compound	system	theory	remark	net Bader charge on the Sn atom [e]	sum of the Bader charges of the ligands [e]	outward displacement of the Sn atom [Å]	minimum Sn-surface bond length [Å]	remaining surface coordination of the Sn atom, ligands excluded
fluorinated rutile SnO2(110) surface with F coverage of 9.3 nm⁻²	top Sn atom (originally bonded to 5 O and 1 F) carrying 2 acac (the surface has 2 F fewer), lateral cell area of 1.29 nm²	r2SCAN+rVV10	a state may be metastable; sensitive to the slab's thickness	2.66	-1.22	0.26	2.09	5